{"compound": "amorphous HfO2 with 6.7 OH per nm²", "system": "GaCl3 adsorbed on a full inhibitor layer of aniline (bound by aniline + OH* → C6H6N* + H2O; 4.2 per nm²), less one molecule per cell,, 1.19 nm² cell", "method": "ωB97M-V//r²SCAN+rVV10", "remark": "not checked against measurements; one patch of a glass that a learned potential made", "adsorption energy for molecular (undissociated) adsorption, negative if favorable [eV]": -1.17}
{"compound": "OH-terminated α-cristobalite SiO₂(101) (single silanols, 4.9 OH/nm²)", "system": "tricarbonyl(trimethylenemethane)ruthenium adsorbed on a full inhibitor layer of (dimethylamino)trimethylsilane (bound by SiMe3(NMe2) + H* → SiC3H9* + C2H7N; 2.5 per nm²), less one molecule per cell,, 1.63 nm² supercell", "method": "r²SCAN+rVV10", "remark": "not checked against measurements", "adsorption energy for molecular (undissociated) adsorption, negative if favorable [eV]": -0.76}
{"compound": "bare Rh(111) surface", "system": "tetrakis(dimethylamido)hafnium adsorbed on a full inhibitor layer of butanethiol (bound by BuSH → C4H9S* + ½ H2; 7.0 per nm²), less one molecule per cell,, 0.99 nm² supercell", "method": "r²SCAN+rVV10", "remark": "not checked against measurements; r2SCAN+rVV10's magnetism here may be an artefact; the reference layer relaxed to a lower form", "adsorption energy for molecular (undissociated) adsorption, negative if favorable [eV]": -0.64}
{"compound": "pristine (100) surface of TiN", "system": "Mo(CO)6 adsorbed on a full inhibitor layer of butyltrihydroxysilane (bound by Si(nBu)(OH)3 → SiC4H11O3* + ½ H2; 5.6 per nm²), 1.78 nm² supercell", "method": "r²SCAN+rVV10", "remark": "not checked against measurements", "adsorption energy for molecular (undissociated) adsorption, negative if favorable [eV]": -0.32}
{"compound": "bare Ru(101̄0) surface", "system": "tetrakis(dimethylamido)hafnium adsorbed on a full inhibitor layer of aniline (bound by aniline → C6H6N* + ½ H2; 3.3 per nm²), 0.92 nm² supercell", "method": "r²SCAN+rVV10", "remark": "not checked against measurements; crowded by its periodic images; r2SCAN+rVV10's magnetism here may be an artefact", "adsorption energy for molecular (undissociated) adsorption, negative if favorable [eV]": -1.01}
{"compound": "bare W(110) surface", "system": "(cyclopentadienyl)tris(dimethylamido)hafnium adsorbed on a full inhibitor layer of butanethiol (bound by BuSH → C4H9S* + ½ H2; 6.1 per nm²), less one molecule per cell,, 1.48 nm² supercell", "method": "optB88-vdW//r²SCAN+rVV10", "remark": "not checked against measurements; the reference layer relaxed to a lower form", "adsorption energy for molecular (undissociated) adsorption, negative if favorable [eV]": -0.84}
{"compound": "4H-SiC(0001) surface with each outermost Si atom capped by a single H", "system": "(cyclopentadienyl)tris(dimethylamido)hafnium adsorbed, 0.98 nm² supercell", "method": "rev-vdW-DF2//r²SCAN+rVV10", "remark": "not checked against measurements; on the hexagonally stacked one of this polytype's two terraces", "adsorption energy for molecular (undissociated) adsorption, negative if favorable [eV]": -0.58}
{"compound": "hydroxylated hexagonal La2O3(0001), with 10.0 OH per nm²", "system": "bis(ethylcyclopentadienyl)ruthenium adsorbed on a full inhibitor layer of aniline (bound by aniline + OH* → C6H6N* + H2O; 3.3 per nm²), less one molecule per cell,, 1.20 nm² cell", "method": "HSE06-D3(BJ)//r²SCAN+rVV10", "remark": "not checked against measurements; the slab has a lower form; the surface has many forms, and lower ones may exist", "adsorption energy for molecular (undissociated) adsorption, negative if favorable [eV]": -1.06}
{"compound": "Mo(110) with a (2×1) array of threefold-coordinated O adatoms at a coverage of 0.5 ML", "system": "MoF6 adsorbed, 1.12 nm² supercell", "method": "RPBE//r²SCAN+rVV10", "remark": "not checked against measurements; includes a rearrangement of the surface", "adsorption energy for molecular (undissociated) adsorption, negative if favorable [eV]": -0.33}
{"compound": "non-crystalline Al₂O₃ with 7.2 surface OH groups per square nanometer", "system": "bis(acetylacetonato)dioxomolybdenum adsorbed on a full inhibitor layer of bis(dimethylamino)dimethylsilane (bound by SiMe2(NMe2)2 + H* → SiC4H12N* + C2H7N; 1.8 per nm²), less one molecule per cell,, 1.11 nm² supercell", "method": "optB88-vdW//r²SCAN+rVV10", "remark": "not checked against measurements; crowded by its periodic images; one patch of a glass that a learned potential made; the slab has a lower form", "adsorption energy for molecular (undissociated) adsorption, negative if favorable [eV]": -2.18}
{"compound": "amorphous Si₃N₄ with surface densities of 4.3 NH₂ and 4.3 NH per nm²", "system": "dicobalt hexacarbonyl tert-butylacetylene adsorbed, 1.16 nm² supercell", "method": "ωB97M-V//r²SCAN+rVV10", "remark": "not checked against measurements; a lower, reacted state exists; its electronic state is in doubt; one patch of a glass that a learned potential made; the slab has a lower form", "adsorption energy for molecular (undissociated) adsorption, negative if favorable [eV]": -1.01}
{"compound": "bare Cu(111) surface", "system": "HfCl4 adsorbed on a full inhibitor layer of phenylphosphonic acid (bound by PhPO3H2 → PC6H6O3* + ½ H2; 4.7 per nm²), 1.48 nm² supercell", "method": "rev-vdW-DF2//r²SCAN+rVV10", "remark": "not checked against measurements", "adsorption energy for molecular (undissociated) adsorption, negative if favorable [eV]": -0.32}